Computed values

1. open-framework Si (Si24) (space group Cmcm), Si_{i}^{0} center, 36-atom supercell, elemental reference states: SCAN (remark: doubtful: it includes the strain energy of another functional's geometry) energy of formation 2.8 eV
2. orthorhombic ordered Mo0.25W0.75S2 (space group Imm2), Va_{S}^{0} center (site 1 of 4), 24-atom supercell, elemental reference states: PBE+D3(BJ) energy of formation 3.5 eV
3. triclinic InAl2Sb3 (space group P1), Al_{In}^{0} center (site 2 of 2), 24-atom supercell, elemental reference states: PBE+D3(BJ) (remark: doubtful: it includes the strain energy of another functional's geometry) energy of formation -0.1 eV
4. Si3C2Ge (space group Pmm2), neutral C vacancy (site 2 of 3), 24-atom cell, from the pure elements: MACE-MPA-0 (machine-learned potential) energy of formation 1.6 eV
5. trigonal Cd5ZnO6 (space group P-3m1), Va_{O}^{0} center (site 1 of 3), 36-atom supercell, elemental reference states: GGA-PBEsol energy of formation 2.9 eV
6. MgZn2O3 (space group Cm), neutral Zn vacancy (site 1 of 4), 36-atom cell, from the pure elements: GGA-PBEsol energy of formation 5.7 eV
7. rhombohedral MgInAlO4 (space group R3m), Va_{O}^{0} center (next to 1 Al and 3 Mg), 28-atom supercell, elemental reference states: GGA-PBE energy of formation 6.2 eV
8. TaWMo2Se8 (space group Pmm2), neutral Mo vacancy (site 2 of 2), 24-atom cell, from the pure elements: PET-OMAD-S (machine-learned potential) (remark: doubtful: it includes the strain energy of another functional's geometry) energy of formation 5.0 eV
9. hexagonal Ba3SSe2 (space group P-6m2), Va_{Ba}^{0} center (site 2 of 4), 36-atom supercell, elemental reference states: RPBE (remark: doubtful: it includes the strain energy of another functional's geometry) energy of formation 6.1 eV
10. WRe3B8 (space group Cm), neutral Re vacancy (site 2 of 2), 24-atom cell, from the pure elements: GGA-PBEsol energy of formation 5.8 eV
11. wurtzite BAs (space group P63mc), neutral H interstitial, 36-atom cell, As-rich: GGA-PBEsol (remark: doubtful: it includes the strain energy of another functional's geometry) energy of formation 2.0 eV
12. hexagonal ordered Sn1.5Ge1.5N4 (space group P-6), H_{i}^{0} center, 28-atom supercell, elemental reference states: PET-OMat-S (machine-learned potential) energy of formation 2.3 eV